First-principles data

[r²SCAN] Sc2Sr2O5 (C2/m, monoclinic): energy above the hull (EAH) = 92 meV per atom, cohesive energy Ec = 6.28 eV/atom, crystallographic density Dx = 4.32 g/cm^3
[r²SCAN + SOC] B2 RbBr, conduction electrons: Seebeck coefficient (1e+18 cm⁻³ doping, 900 K) = -493 μV/K, Seebeck coefficient (1e+19 cm⁻³ doping, 900 K) = -298 μV/K, Seebeck coefficient (1e+20 cm⁻³ doping, 900 K) = -125 μV/K